{"formula": "Ru(0001), with a quarter layer of O in hcp hollows (2×2)", "case": "surface Ru atom (bonded to 9 Ru, and to C of the adsorbate; 1.1 Å below the adsorbate-free surface's top heavy atom) beside reacted CF2 (split into CF (on Ru) and F (on Ru)), coverage 0.99 per nm²", "xc": "r²SCAN on r²SCAN+rVV10 geometries", "remark": "other products may be lower", "Ru Bader charge (ground state) [e]": 0.14, "q_Bader(Ru) with the core hole (hole charge included) [e]": -0.19}
{"formula": "bare RuAl(110)", "case": "surface Ru atom (bonded to 6 Al and 4 Ru, and to Al of the adsorbate; level with the adsorbate-free surface's top heavy atom) beside intact adsorbed AlMe2(OiPr), coverage 1.00 per nm²", "xc": "r²SCAN on r²SCAN+rVV10 geometries", "remark": "at best metastable, as a reacted form is lower", "Ru Bader charge (ground state) [e]": -2.04, "q_Bader(Ru) with the core hole (hole charge included) [e]": -1.83}